Simulation summary

[RPBE + harmonic transition-state theory on rescaled r²SCAN geometries and vibrations] an extra O atom in amorphous Ta50Si20N30, mean over cells, no tunneling (remark: not checked against measurements; a most stable site has a host atom moved to another place, and a lower one may have been missed; the glass itself settled at a site, which makes this unsure; a site's energy may be too low, if the glass itself settled; for H in metallic glasses such barriers are mostly above the measured ones; a learned potential made the glass; may be off by several orders of magnitude): log10 diffusivity (m²/s, 25 °C) = -45.5, log10 diffusivity (m²/s, 100 °C) = -37.7, log10 diffusivity (m²/s, 400 °C) = -23.9
[HSE06] interstitial H near the interface of ZrO2/SiO2 on Si(001), 0.7 Å on the SiO2 side of interface 2, the first interface of SiO2 with ZrO2, bonds to 1 O (q = +1), to 1 Zr (q = -1) (remark: one site in one model): net spin moment of the cell at charge +1 = 0.00 μ_B, closest-neighbor bond length of the H atom, to O, charge state +1 = 0.961 Å, Q(H) from IAO analysis, charge state +1 = 0.43 e
[rev-vdW-DF2] interstitial O beneath the Si-terminated C49-TiSi2(021) surface, axes a < c < b, the most weakly bound atom of an adsorbed layer of 9.8 O atoms/nm² (8 per cell), with the others left on the surface, most stable site up to 2.37 Å deep (remark: the real surface would probably be partly covered by its own adatoms; the layer reconstructs the surface, and other reconstructions may be lower; a whole plane shifted sideways, so it may depend on the slab's size; metastable, as a structure with another adatom moved lies over 1 eV lower): lowest of three vibrational eigenfrequencies with only the O atom free to move = 351 cm^-1, O local vibrational mode (LVM) frequency, middle of three, host frozen = 431 cm^-1, O local vibrational mode (LVM) frequency, highest of three, host frozen = 703 cm^-1
[PBEsol] a single Pt adatom on Pt(111) with a quarter monolayer of Cl (remark: the same calculation in r2SCAN+rVV10 missed its lab check on metal adatoms; the adatom is metastable, as it's lower once it enters or rearranges the surface; the clean slab's structure differs between functionals; the added element's arrangement is assumed): ΔE_ads from the free atom (negative = exothermic) = -6.146 eV
[r²SCAN+rVV10] antipolar orthorhombic (Pbca) Hf0.5Zr0.5O2 with Y on 12.5% of the cation sites and compensating vacancies on 3.12% of the O sites, clamped to the polar phase's (111) plane at -2% biaxial strain, in its own lowest orientation, one quasi-random Hf14Zr14Y4O62 cell: average Bader charge of Y = 2.25 e, average Bader charge of Hf = 2.72 e, average Bader charge of Zr = 2.68 e, average Bader charge of O = -1.36 e
[PBEsol on HSE06 geometries] diamond-cubic germanium, C–N complex (C_Ge–N_Ge), at the measured lattice, charge 0, spin 1/2, about C3v symmetry, nucleus: Ge with 4 Ge at 2.44 to 2.45 Å, 6.4 Å from the atom with the most spin, mean of 3 alike (remark: the isotropic part lacks core polarization): ⁷³Ge Fermi contact hyperfine interaction = -1.31 MHz, b(⁷³Ge) (hyperfine tensor with A∥ = a + 2b) = -0.68 MHz
[ωB97M-V/C-PCM//B3LYP-D4] the aqueous oxidation of the Si-Si bond of SiH(OSiH3)2-SiH3 (a cluster model of silicon's native oxide) by H2O2 with NH3, 3 further explicit waters, etchant at 1 mol/L, its parts already together, multistep oxidation (remark: this method missed its lab check): ΔG(separated reactants → reactant complex) at 25 °C = 43.9 kJ/mol, Gibbs free energy change for forming the intermediate adduct from the separated reactants at 25 °C = 27.8 kJ/mol, Gibbs free energy change from the separate reactants to transition state 2 (Si–O bond formation, Si–Si and O–O bond rupture, H transfer) at 25 °C = 57.6 kJ/mol, ΔG(separated reactants → product complex) at 25 °C = -519.2 kJ/mol
[B2GP-PLYP-D3(BJ)//ωB97X-D3(BJ)] gas-phase ion-pair formation e⁻ + Sn(iPr)(NMe2) → Sn(iPr)⁻ + NMe2⁺ (rearranged) + e⁻ (remark: not checked against measurements): reaction threshold energy from thermochemistry at 0 K = 7.55 eV
[r²SCAN on r²SCAN+rVV10 geometries] Ru(0001) fully covered with fcc-site H, C atom (bonded to 3 H and N) of intact adsorbed MeNH2, at a coverage of 0.99/nm²: Bader charge on C in the ground state = 0.34 e, Bader atomic charge q(C) in the core-hole final state, hole charge counted = -0.80 e, Bader electrons gained by the adsorbate upon core-hole creation (overestimates the charge transfer) = 0.33
[r2SCAN] In-Zn-O in the amorphous phase (In:Zn at. ratio 1:1), O atom (bonded to 3 In and 1 Zn; 2.43 Å from the defect) at an O vacancy with one H 4.6 Å away (charge -1; as H on metal; the missing O was bonded to 3 In and 1 Zn; the metals nearest to the vacant site are In at 1.7 Å, In at 2.3 Å, In at 2.5 Å, In at 2.5 Å and Zn at 3.5 Å) (remark: not checked against measurements; a learned potential made the glass; it may ionize in a larger cell; metals trap two of the electrons, and in HSE06 such forms are almost never as stable as charge +1; without the cell's charged background, about 0.2 eV higher per unit of positive charge; with the core hole its sign may differ): O 1s BE shift (initial state only) vs. mean O BE of the defect-free film = 0.36 eV, initial-state chemical shift of the O 1s XPS binding energy from the same atom's defect-free value = -0.13 eV
[RPBE//rev-vdW-DF2] formation of NiCl* and Cl* from NiCl2* on the Ni/Si-terminated NiSi(111) slab at an initial coverage of 2.6 Si* per nm², lateral cell area: 1.16 nm² (remark: it may split as it lands): forward activation barrier from the adsorbed reactant = 0.25 eV
[ωB97M-V/C-PCM//B3LYP-D4] the aqueous cleavage of the Ge-Si bond of GeH2(OH)-SiH3 (a cluster model of SiGe) by OH⁻ with N(CH3)4⁺, 3 further explicit waters, etchant at 1 mol/L, its parts already together, associative path (remark: this method missed its lab check; the change with temperature is unreliable; ωB97M-V's barriers for Ge and SiGe are far above those from measured etch rates): common logarithm of the transition-state theory (TST) rate per bond per second with 1 molar pre-associated etchant at 80 °C = 0.2
[RPBE] diffusion of the substitutional W–V_Rh complex along the [1-10]-axis Σ3 (111) symmetric tilt grain boundary of RhAl (CsCl type) (remark: not checked against measurements; a path might leave an antisite behind): migration barrier along [1-10] = 2.46 eV, migration barrier along [11-2] = 2.46 eV, minimum migration barrier over directions, relative to the bulk value = -1.05 eV, migration barrier in the easiest direction minus the bulk's, plus the segregation energy = -1.78 eV
[PBE0-D3(BJ)//ωB97X-D3(BJ)] gas-phase dissociation PdH(hfac) → Pd(hfac) + H, hfac: hexafluoroacetylacetonato (remark: not checked against measurements): bond dissociation energy (BDE) at 0 K = 2.04 eV
[DD-PBE0 on HSE06 geometries] wurtzite gallium mononitride [P63mc, #186], Pd substituting for Ga (Pd_Ga), charge -1, spin 1, about Cs symmetry, nucleus: N with 3 Ga at 1.91 Å and 1 Pd at 2.14 Å, 2.14 Å from the atom with the most spin: ¹⁴N isotropic hyperfine coupling constant = 16.6 MHz, ¹⁴N anisotropic hyperfine constant b (A∥ = a + 2b) = 4.90 MHz, ¹⁴N nuclear quadrupole coupling constant = 0.33 MHz, Voronoi spin population of the atom = 0.212 electrons
[HSE06] wurtzite aluminium nitride, Ca–Ca complex (Ca_Al–Ca_Al), charge +1, spin 3/2, about C1 symmetry, nucleus: Al with 4 N at 1.86 to 1.90 Å, 3.92 Å from the atom with the most spin (remark: the ground state is unsure): ²⁷Al quadrupolar coupling constant = 6.52 MHz, EFG asymmetry parameter η = 0.69, Voronoi spin population of the atom = -0.005 electrons, N_s↑ − N_s↓ in the atom's PAW sphere = -0.003 electrons, integrated p spin density inside the atomic PAW sphere = -0.006 electrons, N_d↑ − N_d↓ in the atom's PAW sphere = 0.003 electrons